formula	method	remark	result
amorphous Hf74Y15Si11 oxynitride with 20% N	r2SCAN+rVV10	a learned potential made the glass	mean Born charge (Hf) 4.82 e; mean Born charge (N) -2.99 e; mean Born charge (O) -2.49 e; mean Born charge (Si) 3.41 e; mean Born charge (Y) 3.99 e
amorphous Si61Y39 oxynitride with 17% N	r2SCAN+rVV10	a learned potential made the glass	mean Born charge (N) -2.31 e; mean Born charge (O) -1.99 e; mean Born charge (Si) 3.21 e; mean Born charge (Y) 3.71 e